Calculated properties

CsTeSe₃ (P2₁/c, #14) | r²SCAN+rVV10 | atomic volume: 33.6 Å3/atom
AuPd₉Nb₂ (P4/mmm, #123) | r²SCAN | density of electronic states at εF: 0.26 per eV per atom
InCu₂Rb₃F₉ (C2/m, #12) | r²SCAN+U | Cu 3d projected DOS at the Fermi level (states/eV per Cu atom): 0.37 | In 5s projected DOS at the Fermi level (states/eV per In atom): 0.006 | In 5p projected DOS at the Fermi level (states/eV per In atom): 0.002 | F 2p projected DOS at the Fermi level (states/eV per F atom): 0.008
ordered In₁.₅Ga₀.₅Sn (Cmmm, #65) | r²SCAN | 44 component of the elastic stiffness tensor in Voigt notation: 5.7 GPa | 55 component of the elastic stiffness tensor in Voigt notation: 16.2 GPa | 66 component of the elastic stiffness tensor in Voigt notation: 8.3 GPa
Au₂Pd₃Hf (Cmmm, #65) | r²SCAN | 44 component of the elastic stiffness tensor in Voigt notation: 80.0 GPa | 55 component of the elastic stiffness tensor in Voigt notation: 92.0 GPa | 66 component of the elastic stiffness tensor in Voigt notation: 71.2 GPa
Sn₂Ni₃Sr (P6₃/mmc, #194) | r²SCAN | Sr 4d projected DOS at the Fermi level (states/eV per Sr atom): 0.34 | Ni 3d projected DOS at the Fermi level (states/eV per Ni atom): 0.56 | Sn 5s projected DOS at the Fermi level (states/eV per Sn atom): 0.037 | Sn 5p projected DOS at the Fermi level (states/eV per Sn atom): 0.28
Sn₂Au₃Sb (C2/c, #15) | r²SCAN | Im ε_inter at ħω = 0.5 eV: 57 | Im ε_inter at ħω = 0.75 eV: 47 | Im ε_inter at ħω = 1 eV: 41 | Im ε_inter at ħω = 1.25 eV: 35 | Im ε_inter at ħω = 1.5 eV: 33 | Im ε_inter at ħω = 2 eV: 20
AlFeBr₆ (Cm, #8) | r²SCAN+U+rVV10 | mean Bader basin volume V_Bader of Fe: 12.5 Å^3 | mean Bader basin volume V_Bader of Al: 5.4 Å^3 | mean Bader basin volume V_Bader of Br: 40.9 Å^3
Ca2Cu4GeP3 (P-4m2) | r²SCAN | ε1 at 633 nm: 3.3 | dielectric loss factor ε″ at 633 nm wavelength: 6.0
Al₂₃Ni₆Yb₄ (C2/m, #12) | r²SCAN | density of electronic states at εF: 0.31 per eV per atom
Ba3Ag4Al2 (C2/m) | r²SCAN | volume-normalised absorption cross-section of a small spherical particle in water over 400–700 nm: 32 μm²/μm³ | volume-normalised absorption cross-section of a small spherical particle in water over 700–1350 nm: 6.3 μm²/μm³
AgRbH₂ (I4̄2d, #122) | r²SCAN | ab-plane effective electron mass: 0.43 m0 | electron m* (∥ c): 0.39 m0